monoclinic AuCl2INaRb3 (Pm, No. 6)
functional: HSE06
min. Rb–1NN distance: 3.236 Å
maximum first-shell bond length around rubidium: 3.681 Å